DFT results

According to DFT (r2SCAN), Tb₅O₄(SeO₃)₂Cl₃ (space group #12) has an avg. Bader charge (Tb) of 2.22 e, an avg. Bader charge (Se) of 2.13 e, an avg. Bader charge (Cl) of -0.77 e and an avg. Bader charge (O) of -1.30 e.

At the r2SCAN+rVV10 level, RbLaCdSe₃ (space group #63) shows an avg. Bader charge (Rb) of 0.82 e, an avg. Bader charge (La) of 1.85 e, an avg. Bader charge (Cd) of 0.64 e and an avg. Bader charge (Se) of -1.10 e.